| compound | space group | case | method | remark | mean atomic volume [Å^3/atom] |
|---|---|---|---|---|---|
| TlZnInI2Br4 | C2 | - | rev-vdW-DF2 | - | 35.3 |
| Au2Ga2SeS3 | Cm | - | r²SCAN+D3(BJ) | - | 23.8 |
| Sn3S4Se2 | C2/m | - | rVV10 | - | 24.9 |
| BaGeAs2O8 | C2/m | - | vdW-DF-cx | - | 14.0 |
| MoPd2 | Immm | - | EAM (force field) | - | 15.8 |
| MoSiB4 | P6/mmm | - | rSCAN | - | 8.8 |
| ZrTiSi | P-62m | - | HISS | - | 17.3 |
| VTl2F4 | I4/mmm | - | PBEsol | - | 16.7 |
| Heusler TiCo2Al | Fm-3m | under uniaxial strain of +2% in the [110] direction | EAM (force field) | doubtful | 13.9 |
| ZrNb5N6 | R32 | - | SevenNet-l3i5 (machine-learned potential) | - | 11.3 |
| As3P | P-1 | - | LDA | - | 20.2 |
| CsSbBr6 | R-3 | - | r2SCAN | - | 36.1 |
| Cs2CoS2F | P-3m1 | under uniaxial strain of +2.25% in the [0001] direction | HSE06 | - | 22.4 |
| YHf2B6 | P6/mmm | - | mBEEF | - | 10.4 |
| In4As2NP | Cm | - | r2SCAN | - | 24.1 |
| Ru3Al5 | P2/m | - | PBEsol | - | 15.1 |